Formula	Space group	System	Method	Remark	Result
hexagonal GeNbPd	P-62m	neutral Pd antisite on the Ge site (next to 6 Nb and 3 Pd), 27-atom host supercell	r2SCAN+SOC	-	density of states within about 0.4 eV of the Fermi level 0.663 states/eV per atom
Bi2Sb2Sc2Te9	-	neutral Sb antisite on the Sc site (site 1 of 2) in a sheet, 30-atom host supercell	MS1	doubtful	ionization energy 5.26 eV